First-principles data

Q: What does PBEsol give for Ca3YLu2Ni6 (Cmmm) (on the lattice of Ca3YLu2Rh6)?
A: The wavenumber of the lowest-lying optical phonon at the Brillouin zone centre (negative if imaginary) is 58.39 1/cm.

Task: estimate the HSE06+D3(BJ) result for Hg3As2I2 (C2/m) (under 3 GPa).
Answer: theoretical electronic band gap 0.23 eV

Q: What does rev-vdW-DF2 give for W6AlSi (Pm-3)?
A: The density of states within about 0.2 eV of the Fermi energy is 0.446 states/eV per atom.

Q: What does SevenNet-0 (machine-learned potential) give for FeZn (Pm-3m)?
A: The ΔEf is 0.07 eV per atom.

Task: estimate the r2SCAN result for Zr2PtAl3 (Cmmm).
Answer: V/N 17.6 Å^3/atom

Q: What does HISS give for MnCo3Ni (Cm) (remark: doubtful: the cell isn't fully relaxed)?
A: The net magnetization is 2.20 Bohr magnetons per atom.

Q: What does r2SCAN give for NiCuPb2 (P-3m1) (remark: without LO-TO splitting)?
A: The top zone-centre optical mode is 191 1/cm.

Task: estimate the r2SCAN result for Hg4SSeTe2 (P-42m).
Answer: V/N 31.5 Å^3/atom